DFT results

crystal; case; method; remark; isotropic ¹⁷⁷Hf hyperfine coupling a [MHz]; axial ¹⁷⁷Hf hyperfine coupling b (A∥ = a + 2b) [MHz]
monoclinic HfO₂; Hᵢ-Nᵢ pair, charge +1, spin 1/2, about C1 symmetry, nucleus: Hf with 7 O at 2.05 to 2.33 Å and 1 N at 2.18 Å, 2.18 Å from the atom with the most spin; DD-PBE0 on HSE06 geometries; "this charge is never the stable one; the isotropic part lacks core polarization"; -12.1; 0.39